formula  space group  system  functional  remark  result  experimental value
Y2LaCaTe4  P2/m, #10  uniaxially strained by +1.6% along [001]  HSE06  -  calculated band gap E_g 0.00 eV  -
Ni2Co3Rh  Amm2, #38  ε_biax = +2.4% in the (001) plane  optB88-vdW  -  electronic density of states near the Fermi level (within about 0.2 eV) 0.934 states/eV per atom; spin polarisation in the vicinity of the Fermi level -55.09 %; largest atomic spin magnetic moment 1.746 Bohr magnetons  -
Mo2Ti5  I4/mmm, #139  -  OFR2  -  electronic density of states near the Fermi level (within about 0.2 eV) 1.590 states/eV per atom  -
Rb2Ag2ZrSe4  C222  at 4 GPa  HSE06  -  volume 27.1 Å³/atom  -
GaAl3Mn3YO12  R-3, #148  parallel spin alignment  r2SCAN  -  volume 9.4 Å³/atom  -
ZrCu2Cs2Te4  C222, #21  ε_biax = -2.25% in the (001) plane  WC  -  volume 30.7 Å³/atom  -
YFe2NiGa4  R-3m  -  PBEsol  -  elastic modulus C13 71.39 GPa; elastic modulus C33 166.1 GPa; elastic modulus C44 66.50 GPa; largest atomic spin magnetic moment 0.250 Bohr magnetons; VRH Poisson's ratio 0.285; polycrystalline P-wave velocity 5.198 km/s  -
bismuth selenide  P-3m1, #164  -  HSE06+D3(BJ)  -  calculated minimum vertical band gap 0.787 eV  Bi2Se3 (tetradymite, R-3m): band gap 0.27 eV (298 K)
ZnSnCl6  P312  -  MACE-MPA-0 (machine-learned potential)  -  heat of formation -1.00 eV/atom  -
In2Sr3O4Te2  R-3m, #166  at a pressure of 1.5 GPa  rVV10  -  lattice parameter a 3.645 Å; length of lattice vector c 58.10 Å; density 6.049 g cm⁻³; mean nearest-neighbour distance 2.677 Å; shortest Sr–X distance (X in the first shell) 2.541 Å; maximum distance from Sr to its first-shell neighbors 2.582 Å  -
Ni2PtTiSi4  Pm, #6  -  PBEsol  -  heat of formation -0.55 eV/atom  -
WGe2  P6222  -  r2SCAN  -  heat of formation 0.22 eV/atom  -
H3PSe4  Cm, #8  -  r2SCAN+D3(BJ)  doubtful  lattice parameter a 6.987 Å; unit cell dimension b 10.78 Å  -
SnFe2Sr3Se9  P-3m1, #164  -  r2SCAN  -  net magnetic moment μ 0.44 μB per atom  -
Co6Mn5Ge  Immm, #71  uniaxially strained by +2% along [001]  r2SCAN  -  volume 11.6 Å³/atom  -
ZnCaPH  P63mc, #186  -  PBEsol  -  hole conductivity effective mass (directional harmonic mean) 0.391 m₀  -
LiRb2AsF6  Fm-3m, #225  uniaxially strained by -2.4% along [001]  r2SCAN  -  volume 14.5 Å³/atom  -
Sn3Mg4GeAs8  P1, #1  uniaxially strained by -1% along [001]  PET-OMat-S (machine-learned potential)  -  volume 27.8 Å³/atom  -
Sn3TiTe8  C2/m  -  r2SCAN+rVV10  -  electronic density of states near the Fermi level (within about 0.4 eV) 0.490 states/eV per atom  -
C3H6MoN2O6  P21/m, #11  -  r2SCAN+rVV10  -  calculated band gap E_g 2.96 eV  -
KPrO2  R-3m  -  HSE06  -  calculated band gap E_g 0.00 eV  -
Mg4S2I3Br  Cm, #8  -  PBEsol+D3  doubtful  average electron effective mass 0.40 m₀  -
Rh3Au  Pm-3m  -  r2SCAN  -  elastic modulus C44 113.0 GPa; VRH Poisson's ratio 0.339; polycrystalline P-wave velocity 4.997 km/s; v_t (polycrystal) 2.468 km/s; θ_D from the mean sound velocity 336.9 K  -
manganese tungstate  P2/c, #13  -  HSEsol  -  calculated band gap E_g 2.56 eV  -
Mo7Co6  R-3m  +4.5% uniaxial strain along [1-100]  PBEsol  -  volume 13.0 Å³/atom  -
AlB2N2P  P3m1, #156  at a pressure of 2 GPa  r2SCAN  -  volume 9.4 Å³/atom  -
Hg7Se5Te2  R3m, #160  ε_biax = -1.5% in the (0001) plane  PBEsol  -  volume 30.1 Å³/atom  -
C6H22Br4N2Sn  P-1, #2  at a pressure of 3 GPa  LDA  -  hole conductivity effective mass (directional harmonic mean) 2.174 m₀  -
PbCd2ZnSe4  Cm  +1.6% biaxial strain in the (010) plane  MACE-MPA-0 (machine-learned potential)  -  volume 30.9 Å³/atom  -
Bi4In2CuAg  P3m1, #156  -  PET-OMat-S (machine-learned potential)  -  lowest optical phonon frequency at Γ (imaginary shown as negative) 25.40 cm^-1  -
Ru3CoAl4  I4/mmm  +0.5% biaxial strain in the (110) plane  r2SCAN  -  volume 12.9 Å³/atom  -
CuPd2Pt3  P-3m1, #164  at a pressure of 3 GPa  mBEEF  -  volume 13.9 Å³/atom  -